Simulation summary

[PBEsol on rescaled r2SCAN geometries] excess hydrogen atom in a-Ni₅₀Zr₅₀, average over simulation cells, zero-point energy not included (remark: the same calculation in r2SCAN missed its lab check on diffusion barriers; the glass itself settled at a site, which makes this unsure; a learned potential made the glass): dissolution energy per atom from gaseous H₂ at the most stable site = -0.95 eV